DFT results

Cr3CoTe8 (chromium cobalt telluride) (C2/m)
functional: HSE12s
DOS within ~0.4 eV of E_F: 0.395 states/eV per atom
spin polarisation of the electronic states near the Fermi level: -2.61 %
largest atomic spin magnetic moment: 3.375 Bohr magnetons

SrSnGe (strontium tin germanide) (P3m1), Bi-on-Sn substitution (BiSn), 1 in 9
functional: r2SCAN
calculated HOMO-LUMO gap: 0.000 eV